DFT results

Al₂Ni₂Y(100) surface (#139), t_film = 3.9 Å
functional: HSE12s+SOC
computed band-gap energy: 0.00 eV